When ThSi2-type YSi2 (space group I41/amd) is calculated with r2SCAN meta-GGA, the small-sphere absorption in water over the 400–700 nm range is 16 μm²/μm³ and the small-sphere absorption in water over the 700–1350 nm range is 3.8 μm²/μm³. When In3TmSm2Se6 (space group C2/m) is calculated with r2SCAN+rVV10, the mh* (⊥ ab plane) is 0.13 m₀, the mh* along a is 0.36 m₀ and the hole effective mass along [010] is 0.37 m₀. When FeMnSb (space group Pnma) is calculated with r2SCAN meta-GGA, the avg. Bader vol. (Mn) is 13.8 Å3, the avg. Bader vol. (Fe) is 13.1 Å3 and the avg. Bader vol. (Sb) is 26.4 Å3. We ran r2SCAN meta-GGA on Ca2Au3Sb (space group Pmm2) and found that its C44 is 28.5 GPa, its C55 is 21.0 GPa and its C66 is 25.8 GPa. We ran r2SCAN+rVV10 on Rb2CuP (space group Cmcm) and found that its mh* along a is 2.6 m₀, its c-axis hole effective mass is 2.8 m₀ and its hole effective mass along [010] is 2.9 m₀. We ran r2SCAN meta-GGA on GaPt3BaSi (space group Cmcm) and found that its ΔHf is -0.85 eV atom⁻¹. We ran r2SCAN+rVV10 shifted to the HSE06 gap on UO2At (space group Cmcm) and found that its refractive index in the long-wavelength limit is 2.58, its optical permittivity ε_opt is 6.66, its refractive index at a wavelength of 589 nm is 3.14, its birefringence in the long-wavelength limit is 0.496, its birefringence at 589 nm is 1.243 and its direct-transition absorption onset at α = 1 × 10⁴ cm⁻¹ is 1.74 eV. We ran r2SCAN shifted to the HSE06 gap on Ho3NdS6 (space group P21/m) and found that its refractive index for 589 nm light polarised at an angle of 6° to the a-axis is 2.65, its RI at 589 nm (along b) is 2.68 and its refractive index at 589 nm nearly normal to the ab plane is 2.68. We ran r2SCAN meta-GGA on Ru2Sc3Si4 (space group C2/m) and found that its avg. Bader vol. (Sc) is 11.0 Å3, its avg. Bader vol. (Ru) is 21.3 Å3 and its avg. Bader vol. (Si) is 18.2 Å3. When Sc5NS4 (space group I4/m) is calculated with r2SCAN meta-GGA, the plasma energy ħω_p is 4.15 eV, the Fermi velocity vF (rms) is 4.74 ×10⁵ m/s, the bulk resistivity × electron mean free path is 14.8 ×10⁻¹⁶ Ω m², the smallest principal plasma frequency is 3.58 eV, the maximum plasma frequency is 5.10 eV and the product of bulk resistivity and mean free path (ρ0λ) along the optimal axis is 11.6 ×10⁻¹⁶ Ω m². We ran r2SCAN+rVV10 on SbClF8 (space group P-1) and found that its effective mass mn* for electrons 15° away from [11−1] is 2.1 m₀, its effective mass mn* for electrons 4° away from [1−10] is 3.0 m₀ and its effective mass mn* for electrons 11° away from [111] is 5.1 m₀. When AgYBaS3 (space group P21/m) is calculated with r2SCAN + spin-orbit coupling, the spin-orbit-induced spin splitting in the valence band is 0.00 meV, the α (VB spin splitting) is 0.00 eV Å, the conduction-band spin splitting is 0.00 meV and the coefficient α of the linear-in-k spin splitting in the conduction band is 0.00 eV Å.